Calculated properties

ZrVSi₂O₇ (C2), Zrᵢ⁰ defect, 33-atom cell
functional: r2SCAN
cell spin magnetic moment: 7 Bohr magnetons
largest on-site spin moment: 2.629 Bohr magnetons

Ta₂VO₆ (P4₂/mnm), Ge_{O} defect (site 1 of 2), 1 in 24
functional: OFR2
remark: not the ground state
cell spin magnetic moment: 12 Bohr magnetons
largest on-site spin moment: 2.443 Bohr magnetons